| Crystal | Symmetry | Method | Remark | Energy of mixing from VTe2 and VSe2 in the C2/m structure [meV/atom] |
|---|---|---|---|---|
| V3Te2Se4 | #8 | MACE-MPA-0 (machine-learned potential) | doubtful: it includes the strain energy of another functional's geometry | -8.424 |
| V3Te4Se2 | #8 | MACE-MPA-0 (machine-learned potential) | doubtful: it includes the strain energy of another functional's geometry | -1.165 |